{"formula": "P impurity at the (10-11) symmetric tilt boundary with [1-210] tilt axis in hexagonal close-packed Ru", "case": "one segregated atom for every 0.66 nm² of boundary", "xc": "DFT-r2SCAN", "remark": "not checked against measurements", "energy change on moving the solute from a substitutional site in bulk Ru to its most stable site on either fracture surface [eV]": -3.35}
{"formula": "Ti at the coincidence-site interface joining Ru(0001) to TiN(001)", "case": "A = 1.01 nm² per solute, coincidence lattice of 16:11 surface meshes, azimuthal rotation 4.3°, TiN strained by 3.1% and -0.2%", "xc": "DFT-r2SCAN", "remark": "not checked against measurements; an idealized interface, with no sites tried inside the TiN", "surface segregation energy E_seg^surf relative to substitution in bulk Ru, solute on the TiN fracture surface (negative if bound) [eV]": 3.08}